r2SCAN+rVV10 predicts that a surface F atom (bonded to Mo of the adsorbate; 2.6 Å above the adsorbate-free surface's top heavy atom) beside reacted MoO2Cl2 (turned into Cl2FMoO2 (with F from the slab, on F and Ga)) on GaN(10-10), with one F on each top Ga and one H on each top N (coverage 1.01 per nm²) (remark: other products may be lower) has a substrate–adsorbate bond distance d(F–Mo) of 1.85 Å.